DFT results

1. NaLi2NiBe2Ga4As4 in R-3m: DFT-PBEsol net spin moment 0.00 μB per atom
2. iridium (Ir): DFT (r2SCAN) net spin moment 0.00 μB per atom
3. Pt2KS3 in R-3m, rhombohedral: r2SCAN+rVV10 net spin moment 0.00 μB per atom
4. sillenite bismuth silicon oxide: r2SCANh net spin moment 0.00 μB per atom
5. ordered Ge0.5Si0.5S2 in P-4m2, tetragonal: r2SCAN+rVV10 net spin moment 0.00 μB per atom
6. Y3C in Immm, orthorhombic: rev-vdW-DF2 net spin moment 0.00 μB per atom
7. NiNa2O2 in Immm, orthorhombic: r2SCAN+U net spin moment 0.00 μB per atom
8. Nb2Ti3B2 in Cmmm, orthorhombic: DFT (r2SCAN) net spin moment 0.00 μB per atom